Calculated properties

Formula; Space group; Theory; Calculated bandgap [eV]
HfSe15O32; No. 8; HSE06+D3; 4.78